First-principles data

interstitial H in amorphous In-Ga-Zn oxide (In:Ga:Zn = 3:2:1) (174-atom sample no. 6, Fermi level at the conduction band minimum, against ½H2) was studied in HSE (remark: a learned potential made the glass; not checked against measurements), where its formation energy at the most stable site (charge -1, counting only the hydride at -1) equals 0.75 eV.

interstitial H in amorphous In-Ga oxide (In:Ga = 1:5) (180-atom sample no. 1, Fermi level at the conduction band minimum, against ½H2) was studied in HISS (remark: a learned potential made the glass; not checked against measurements; includes a lasting rearrangement of the glass), where its formation energy at the most stable site (charge -1, as a hydroxyl beside two trapped electrons) equals 0.02 eV.

Within DD-PBE0, H_i in a-In-Ga-Sn-O (In:Ga:Sn = 4:1:1) (simulation cell of 155 atoms, sample ID 4, Fermi level at the conduction band bottom, energies vs. ½H₂) (remark: a learned potential made the glass; not checked against measurements; includes a lasting rearrangement of the glass) is found to have a formation energy at the most stable site (charge -1, as a hydroxyl beside two trapped electrons) of 0.21 eV.

interstitial H in amorphous Sn-Zn oxide (Sn:Zn = 1:1) (155-atom sample no. 2, Fermi level at the conduction band minimum, against ½H2) was studied in HISS (remark: a learned potential made the glass; not checked against measurements), where its formation energy at the most stable site (charge +1) equals -0.99 eV.

interstitial H in amorphous In2O3 (in cells of 150 atoms) (simulation cell of 150 atoms, sample ID 6, Fermi level at the conduction band bottom, energies vs. ½H₂) was studied in HSE (remark: a learned potential made the glass; not checked against measurements), where its formation energy at the most stable site (charge +1) equals -1.82 eV and its formation energy at the most stable site (charge -1, counting only the hydride at -1) equals 0.94 eV.